First-principles data

Al4PAs3 [Amm2, No. 38], neutral Al vacancy (VAl) (next to 2 As and 2 P), 32-atom cell, chemical potentials of the pure elements | DFT-LDA (remark: doubtful: it includes the strain energy of another functional's geometry) | defect formation energy 4.83 eV